Formula	Symmetry	Case	Functional	Remark	Result
PtTiCuAl	P42/mmc	-	HSE06 hybrid DFT	-	net magnetization 0.25 μB per atom
titanium diselenide (TiSe2)	Pbcn	-	GFN1-xTB (tight binding)	doubtful: it relaxed to a cell whose proportions differ from the given one's by over 8%	electronic DOS in a window of about ±0.4 eV centered on the Fermi energy 1.708 states/eV per atom
TiAlO3	R-3	+1% biaxial strain in the (0001) plane, other dimensions held	GGA-PBEsol	-	lowest zone-centre optic mode frequency (negative when imaginary) 28.71 cm^-1
BeZn2STe2	P63mc	biaxial ε_∥ = +1.5%, (11-20) plane	HSE06 hybrid DFT	-	average volume per atom 24.2 Å³ per atom